Formula  Space group  System  Method  Result  expt.
Ga2Al3As5  R3m  -  DFT (r2SCAN)  lattice constant a 4.013 Å; lattice constant c 49.12 Å; density 4.327 g/cm³; mean distance to the nearest neighbour 2.456 Å  -
tetragonal ScP2S4I  #123  3 GPa  DFT (r2SCAN)  lattice constant a 4.402 Å; lattice constant c 9.609 Å; density 3.229 g/cm³; mean distance to the nearest neighbour 2.378 Å; shortest distance from S to its first shell of neighbours 2.283 Å; longest distance from S to its first shell of neighbours 2.283 Å  -
monoclinic Fe3CoB4  #6  uniaxial strain ε = -2% along [001]  DFT-PBE  lattice constant a 3.987 Å; lattice constant b 2.997 Å; lattice constant c 5.262 Å; density 7.124 g/cm³; mean distance to the nearest neighbour 1.962 Å; shortest distance from B to its first shell of neighbours 1.809 Å  -
orthorhombic Pb2SbNbO6  #38  -1.2% (001) biaxial strain  DFT-PBEsol  lattice constant a 7.988 Å; lattice constant b 6.040 Å; lattice constant c 6.633 Å; density 7.525 g/cm³; mean distance to the nearest neighbour 2.021 Å; shortest distance from Nb to its first shell of neighbours 1.841 Å  -
tetragonal PbTiO3  P4mm  +2.4% uniaxial strain along [001]  DFT-PBE  lattice constant a 3.821 Å; lattice constant c 4.880 Å; density 7.063 g/cm³; mean distance to the nearest neighbour 1.989 Å; shortest distance from Ti to its first shell of neighbours 1.742 Å; longest distance from Ti to its first shell of neighbours 1.742 Å  unstrained PbTiO3 (perovskite, P4mm): density 8.014 g/cm³ (from unit-cell volume); unstrained PbTiO3 (tetragonal, P4mm): a = 3.897, c = 4.144 Å
trigonal ordered Ga0.5Al0.5As  #156  -  DFT-PBEsol  lattice constant a 3.998 Å; lattice constant c 6.580 Å; density 4.495 g/cm³; mean distance to the nearest neighbour 2.452 Å  -
rhombohedral AlBP2  #160  -  DFT-PBEsol  lattice constant a 3.505 Å; lattice constant c 17.86 Å; density 2.615 g/cm³; mean distance to the nearest neighbour 2.076 Å  -
trigonal ordered Ga0.5Al0.5N  #156  -1% (0001) biaxial strain  DFT-PBE  lattice constant a 3.141 Å; lattice constant c 20.65 Å; density 4.696 g/cm³; mean distance to the nearest neighbour 1.917 Å; shortest distance from Ga to its first shell of neighbours 1.935 Å; longest distance from Ga to its first shell of neighbours 1.983 Å  -
cubic CsPbBr3  #221  1.5 GPa  DFT-PBEsol  lattice constant a 5.746 Å; density 5.075 g/cm³; mean distance to the nearest neighbour 3.111 Å; shortest distance from Pb to its first shell of neighbours 2.873 Å; longest distance from Pb to its first shell of neighbours 2.873 Å; change in volume -5.856 %  CsPbBr3 (orthorhombic, Pnma) at ambient pressure: density 4.87 g/cm³ (300 K); CsPbBr3 (perovskite, Pm-3m) at ambient pressure: a = 5.874 Å (high-temperature form)
trigonal Al6NP3Sb2  #156  6 GPa  DFT (r2SCAN)  lattice constant a 3.809 Å; lattice constant c 19.07 Å; density 3.551 g/cm³; mean distance to the nearest neighbour 2.276 Å; shortest distance from Sb to its first shell of neighbours 2.508 Å; longest distance from Sb to its first shell of neighbours 2.604 Å  -
hexagonal ordered Cs0.5Li0.5Te  #194  1.5 GPa  DFT-PBEsol  lattice constant a 4.672 Å; lattice constant c 15.01 Å; density 4.624 g/cm³; mean distance to the nearest neighbour 3.024 Å; mean distance from the Cs site to its 6 nearest neighbours 3.600 Å  -
Ir2CoNi5Si8  Pm  +1% uniaxial strain along [010]  DFT-PBE  lattice constant a 5.239 Å; lattice constant b 3.372 Å; lattice constant c 11.64 Å; density 7.764 g/cm³; mean distance to the nearest neighbour 2.309 Å; shortest distance from Co to its first shell of neighbours 2.266 Å  -
rhombohedral Bi2RuFeO6  #146  +1.6% (0001) biaxial strain  DFT-PBE  lattice constant a 5.755 Å; lattice constant c 13.52 Å; density 8.618 g/cm³; mean distance to the nearest neighbour 2.099 Å; shortest distance from Fe to its first shell of neighbours 2.001 Å; longest distance from Fe to its first shell of neighbours 2.196 Å  -
cubic TiWCo4  #216  +1.5% (111) biaxial strain  DFT-PBE  lattice constant a 6.662 Å; density 10.50 g/cm³; mean distance to the nearest neighbour 2.461 Å; shortest distance from Ti to its first shell of neighbours 2.728 Å; longest distance from Ti to its first shell of neighbours 2.891 Å; strain normal to the (111) plane -1.034 %  -
orthorhombic BaSrPdO3  #44  3 GPa  DFT-PBEsol  lattice constant a 3.648 Å; lattice constant b 3.990 Å; lattice constant c 12.90 Å; density 6.711 g/cm³; mean distance to the nearest neighbour 2.189 Å; shortest distance from Ba to its first shell of neighbours 2.564 Å  -
tetragonal NbFeCo3Cu3  #115  -  DFT-PBEsol  lattice constant a 3.585 Å; lattice constant c 7.218 Å; density 9.241 g/cm³; mean distance to the nearest neighbour 2.504 Å  -